Simulation summary

r2SCAN run on CuAsO2 [#5] finished: upper limit of the energy barrier to polarisation reversal = 69.3 meV atom⁻¹, upper bound on the polar well depth = 69.3 meV atom⁻¹, ideal polarisation reversal field (upper limit) = 27.2 MV/cm
r2SCAN run on KAgCO3 [Ibca], at 300 K finished: phonon frequency below which 90% of the heat is carried = 128 cm⁻¹
r2SCAN run on WCoRuIr [Pmmm], 193Ir Mössbauer spectrum finished: quadrupolar splitting for Ir = -1.31 mm/s, principal component of the electric field gradient at the iridium site = -7.52 ×10²¹ V/m², quadrupole asymmetry parameter for iridium = 0.90
r2SCAN run on Pt6Ni3LaCa2 [#166] finished: principal component of the electric field gradient at the platinum site = -26.3 ×10²¹ V/m², quadrupole asymmetry parameter for platinum = 0.24
HSE06 + SOC run on CuCaTeF [#129], electrons finished: largest ratio of power factor to scattering time at 300 K = 19 ×10¹⁰ W/(m K² s), largest ratio of power factor to scattering time at 600 K = 56 ×10¹⁰ W/(m K² s), largest ratio of power factor to scattering time at 900 K = 91 ×10¹⁰ W/(m K² s)
r2SCAN with HSE06 band edges run on SrZr4P6O24 [#148], Nb atom occupying a Zr lattice site, 6c site at fractional coordinates (0, 0, 0.36), growth optimized for forming this defect finished: energy of formation for net charge +1 with the electron chemical potential at the VBM = -3.64 eV, energy of formation for net charge 0 with the electron chemical potential at the VBM = 0.59 eV, energy of formation for net charge -1 with the electron chemical potential at the VBM = 5.85 eV, energy of formation for net charge -2 with the electron chemical potential at the VBM = 12.05 eV
r2SCAN run on LaCu2PuO2S2 [P4mm] finished: La 5d orbital occupancy per atom = 1.3, normalized first moment of the occupied La 5d projected density of states about the VBM = -5.01 eV, La 4f orbital occupancy per atom = 0.2, normalized first moment of the occupied La 4f projected density of states about the VBM = -3.89 eV, Cu 3d orbital occupancy per atom = 9.8, normalized first moment of the occupied Cu 3d projected density of states about the VBM = -3.06 eV
r2SCAN run on GaAu2Sr [#166] finished: principal component of the electric field gradient at the gold site = 22.6 ×10²¹ V/m², quadrupole asymmetry parameter for gold = 0.00